Ca3WN4 (#31); r²SCAN; shear modulus of elasticity: 30.3 GPa; modulus of elasticity: 81.5 GPa; Poisson's ratio ν: 0.34; theoretical density: 4.54 g/cm^3; bulk modulus of elasticity: 77.3 GPa; universal anisotropy index A^U: 2.5